With PET-MAD-S 1.6 (machine-learned potential), we obtain for PbCuSr (space group I41md) a formation energy of -0.36 eV atom⁻¹.